Calculated properties

- MnFeAl$_{2}$(1 1 0) (Pmmm): r2SCAN meta-GGA r²SCAN ΔE$_{ads}$(F) -1.349 eV
- LaBi$_{7}$Zn$_{16}$V$_{8}$O$_{48}$ (P1): r2SCAN meta-GGA formation energy per atom -2.00 eV atom⁻¹
- ScNb$_{2}$O$_{6}$(1 0 -1) (P2$_{1}$/c): r2SCAN meta-GGA electron work function 4.38 eV
- post-perovskite NaMgF$_{3}$: r2SCAN+rVV10 elastic shear modulus 41 GPa, elastic modulus 104 GPa [measured: NaMgF3 (orthorhombic perovskite): shear modulus 46.7 GPa (298 K, isotropic average)]
- SrAu$_{2}$Zn$_{9}$ (I4$_{1}$/amd): r2SCAN meta-GGA formation energy per atom -0.29 eV atom⁻¹
- orthorhombic perovskite ScCrO$_{3}$: r2SCAN (on a learned potential's structures, which DFT didn't relax again where its forces were small, with any size correction from that potential's own relaxations) copper interstitial migration energy along the most favorable pathway 0.331 eV
- Sc$_{2}$GeSe$_{4}$(1 1 1) (Fd-3m): r2SCAN meta-GGA surface energy per unit area 0.47 J/m2
- Ca$_{3}$LaPd$_{4}$ (Amm2): r2SCAN meta-GGA compression modulus 58 GPa
- TbCoGe (Pnma): r2SCAN meta-GGA elastic shear modulus 58 GPa, elastic modulus 138 GPa
- CaAu5 (F-43m), (100) surface: r2SCAN meta-GGA electron work function 4.72 eV
- CaGeO3 perovskite (Pnma): r2SCAN meta-GGA r2SCAN-calculated ε$_{inf}$ 4.08
- Mg$_{2}$GeSe$_{4}$ (Pnma): evGW0 theoretical E$_{g}$ 3.21 eV [measured: band gap 2.02 eV (orthorhombic, single crystal)]